With DFT (r2SCAN), we obtain for Li2LaCu2Si2 (No. 166) a resistivity at 300 K of a square wire 8 nm wide in r2SCAN of 24.0 μΩ cm.
Calculations on GaAl (Cmc21) with DFT (r2SCAN) yield a resistivity at 300 K of a square wire 8 nm wide in r2SCAN of 21.7 μΩ cm.
With DFT (r2SCAN), we obtain for RhZn (Pm-3m) a resistivity at 300 K of a square wire 8 nm wide in r2SCAN of 15.2 μΩ cm.
Calculations on eta-Ti3N2 with DFT (r2SCAN) yield a resistivity at 300 K of a square wire 8 nm wide in r2SCAN of 49.3 μΩ cm.